AgBr(100)/BaTe(100) stack
functional: r2SCAN+rVV10 with HSE06 band edges
valence-band edge of the film above that of the substrate: -0.433 eV
conduction-band edge of the film above that of the substrate: -0.532 eV

MgCN2(01-12)/BaAgSb(0001) stack, fit 2
functional: r2SCAN+rVV10 with HSE06 band edges
valence-band edge of the film above that of the substrate: -4.91 eV
conduction-band edge of the film above that of the substrate: -0.234 eV

La4Ti3O12(10-14)/BaO2(001) stack
functional: r2SCAN+rVV10 with HSE06 band edges
valence-band edge of the film above that of the substrate: -0.462 eV
conduction-band edge of the film above that of the substrate: 0.176 eV

C2/c Y2GeO5(20-1) on Cmce P(010)
functional: r2SCAN+rVV10 with HSE06 band edges
valence-band edge of the film above that of the substrate: -4.18 eV
conduction-band edge of the film above that of the substrate: 1.29 eV

CsPbCl3(110)/ZnO(11-20) stack
functional: r2SCAN+rVV10 with HSE06 band edges
valence-band edge of the film above that of the substrate: 1.42 eV
conduction-band edge of the film above that of the substrate: 0.451 eV

P4mm BaTiO3(100) on Pmc21 InGaN2(100) [wurtzite (11-20)]
functional: r2SCAN+rVV10 with HSE06 band edges
valence-band edge of the film above that of the substrate: -1.24 eV
conduction-band edge of the film above that of the substrate: 0.454 eV

rhombohedral LaAlO3(10-14)/SrTiO3(110) stack
functional: r2SCAN+rVV10 with HSE06 band edges
valence-band edge of the film above that of the substrate: -0.149 eV
conduction-band edge of the film above that of the substrate: 1.76 eV
observed: the interface of SrTiO3 with LaAlO3: valence band offset 0.35 eV (SrTiO3's edge is the higher, LaAlO3 film grown by molecular beam epitaxy on SrTiO3, core-level photoemission)

ZnSnP2(100)/Cu2WS4(001) stack
functional: r2SCAN+rVV10 with HSE06 band edges
valence-band edge of the film above that of the substrate: 0.897 eV
conduction-band edge of the film above that of the substrate: 0.312 eV

Lu2WO6(001)/YAlO3(100) stack
functional: r2SCAN+rVV10 with HSE06 band edges
valence-band edge of the film above that of the substrate: 0.359 eV
conduction-band edge of the film above that of the substrate: -2.25 eV

CaNb2O6(110)/Ag2ZnSnS4(001) stack, fit 2
functional: r2SCAN+rVV10 with HSE06 band edges
valence-band edge of the film above that of the substrate: -3.03 eV
conduction-band edge of the film above that of the substrate: 0.932 eV

Rb2PtC2(10-10)/La3TaO7(100) stack
functional: r2SCAN+rVV10 with HSE06 band edges
valence-band edge of the film above that of the substrate: 1.73 eV
conduction-band edge of the film above that of the substrate: -1.71 eV

CaF2(110)/ZnSiAs2(110) stack
functional: r2SCAN+rVV10 with HSE06 band edges
valence-band edge of the film above that of the substrate: -5.63 eV
conduction-band edge of the film above that of the substrate: 2.17 eV

F-43m AlP(110) on Cmc21 ZrGeTe4(010), fit 2
functional: r2SCAN+rVV10 with HSE06 band edges
valence-band edge of the film above that of the substrate: -1.52 eV
conduction-band edge of the film above that of the substrate: 0.111 eV

RbO(011)/AlP(100) stack
functional: r2SCAN+rVV10 with HSE06 band edges
valence-band edge of the film above that of the substrate: 1.22 eV
conduction-band edge of the film above that of the substrate: 2.45 eV

R-3m SnSb2Te4(0001) on R-3 MgTiO3(0001)
functional: r2SCAN+rVV10 with HSE06 band edges
valence-band edge of the film above that of the substrate: 1.78 eV
conduction-band edge of the film above that of the substrate: -3.27 eV

ZnSe(110)/Bi2O2Se(103) stack
functional: r2SCAN+rVV10 with HSE06 band edges
valence-band edge of the film above that of the substrate: -0.00432 eV
conduction-band edge of the film above that of the substrate: 1.39 eV

perovskite CaSnO3(001)/GaAs(110) stack
functional: r2SCAN+rVV10 with HSE06 band edges
valence-band edge of the film above that of the substrate: -3.69 eV
conduction-band edge of the film above that of the substrate: -0.786 eV

Si3Ge(210) [diamond structure (310)]/CdGeAs2(110) stack
functional: r2SCAN+rVV10 with HSE06 band edges
valence-band edge of the film above that of the substrate: 0.260 eV
conduction-band edge of the film above that of the substrate: 0.631 eV

P4/nmm PrOCl(001) on I-4 Cu2ZnSnSe4(100)
functional: r2SCAN+rVV10 with HSE06 band edges
remark: 4f levels left out
valence-band edge of the film above that of the substrate: -2.19 eV
conduction-band edge of the film above that of the substrate: 2.94 eV

tetragonal BaTiO3(110)/LaTaO4(100) stack
functional: r2SCAN+rVV10 with HSE06 band edges
valence-band edge of the film above that of the substrate: 0.358 eV
conduction-band edge of the film above that of the substrate: -1.36 eV

Fm-3m SrF2(110) on C2/m Gd3BiO3(100), fit 2
functional: r2SCAN+rVV10 with HSE06 band edges
remark: 4f levels left out
valence-band edge of the film above that of the substrate: -7.41 eV
conduction-band edge of the film above that of the substrate: 1.04 eV

LaAsTe(001)/RbI(100) stack
functional: r2SCAN+rVV10 with HSE06 band edges
valence-band edge of the film above that of the substrate: 2.47 eV
conduction-band edge of the film above that of the substrate: -1.68 eV

TlBr(110)/ZrMo2O8(001) stack
functional: r2SCAN+rVV10 with HSE06 band edges
valence-band edge of the film above that of the substrate: 2.76 eV
conduction-band edge of the film above that of the substrate: 0.284 eV

Ge(100)/RuS2(100) stack
functional: r2SCAN+rVV10 with HSE06 band edges
valence-band edge of the film above that of the substrate: 1.19 eV
conduction-band edge of the film above that of the substrate: 0.112 eV